Ga2NP (P-4m2), neutral vacancy on the P sublattice (V_{P}), 32-atom host supercell by hybrid DFT (HSE06) => theoretical largest eigenvalue gap in the neighborhood of the Fermi level 0.226 eV, theoretical ε(lowest unoccupied) − ε(highest occupied) 0.000 eV